Within r2SCAN meta-GGA, rhombohedral InCuRhSr [R3m, no. 160] is found to have a states at the Fermi level of 0.54 per eV per atom.

Within r2SCAN meta-GGA, V6InGe [Pm-3] is found to have a states at the Fermi level of 0.88 per eV per atom.

tetragonal Au₃Ca₂ [P4/mbm, no. 127] was studied in r2SCAN meta-GGA, where its states at the Fermi level equals 0.33 per eV per atom.

monoclinic Zn₂La₂N₃ [C2/m, no. 12] was studied in r2SCAN meta-GGA, where its states at the Fermi level equals 0.15 per eV per atom.

Y2MnPt3Si4 [P-4m2] was studied in r2SCAN meta-GGA, where its states at the Fermi level equals 0.26 per eV per atom.

orthorhombic Au₄Ba₂Ge₅ [Fmmm, no. 69] was studied in r2SCAN meta-GGA, where its states at the Fermi level equals 0.50 per eV per atom.

Within r2SCAN meta-GGA, BaMgPtGe2 [I-4m2] is found to have a states at the Fermi level of 0.35 per eV per atom.

tetragonal GaCaSr₂O [P4/mmm, no. 123] was studied in r2SCAN+rVV10, where its states at the Fermi level equals 0.32 per eV per atom.

Within r2SCAN meta-GGA, tetragonal Au₂PdY₃ [P4/mmm, no. 123] is found to have a states at the Fermi level of 0.65 per eV per atom.

Within r2SCAN meta-GGA, tetragonal Mo₆VTi [P4/mmm, no. 123] is found to have a states at the Fermi level of 0.55 per eV per atom.

Within r2SCAN+rVV10, monoclinic BiSnAu₂Ba [P2₁/m, no. 11] is found to have a states at the Fermi level of 0.34 per eV per atom.

tetragonal SnAlFe₆ [P4/mmm, no. 123] was studied in r2SCAN meta-GGA, where its states at the Fermi level equals 0.50 per eV per atom.

cubic BiAuMg [F4̄3m, no. 216] was studied in r2SCAN+rVV10, where its states at the Fermi level equals 0.19 per eV per atom.

Sc3In2 [R-3m] was studied in r2SCAN meta-GGA, where its states at the Fermi level equals 0.86 per eV per atom.

Within r2SCAN meta-GGA, La3Co2Ga4 [C2/m] is found to have a states at the Fermi level of 0.61 per eV per atom.

monoclinic ordered Ba₀.₅Ca₁.₅Ag [C2/m, no. 12] was studied in r2SCAN meta-GGA, where its states at the Fermi level equals 0.75 per eV per atom.

hexagonal TiAs [P6₃/mmc, no. 194] was studied in r2SCAN meta-GGA, where its states at the Fermi level equals 0.47 per eV per atom.

orthorhombic Cu₃YSr₂O₇ [Pmmm, no. 47] was studied in r2SCAN meta-GGA, where its states at the Fermi level equals 0.18 per eV per atom.

Within r2SCAN meta-GGA, hexagonal Al₃Ag₆La₂ [P6̄2m, no. 189] is found to have a states at the Fermi level of 0.42 per eV per atom.

Within r2SCAN meta-GGA, hexagonal CoBa₃N₃ [P6₃/m, no. 176] is found to have a states at the Fermi level of 0.15 per eV per atom.

tetragonal Ga₄InCu₃La₂ [P4̄m2, no. 115] was studied in r2SCAN meta-GGA, where its states at the Fermi level equals 0.39 per eV per atom.

Within r2SCAN meta-GGA, monoclinic Pm₂Pr₃CeN₆ [C2/m, no. 12] is found to have a states at the Fermi level of 0.23 per eV per atom.

monoclinic Co₄Ti₂Zr₃ [C2/m, no. 12] was studied in r2SCAN meta-GGA, where its states at the Fermi level equals 0.70 per eV per atom.

rhombohedral Ca₂N [R3̄m, no. 166] was studied in r2SCAN+rVV10, where its states at the Fermi level equals 0.27 per eV per atom.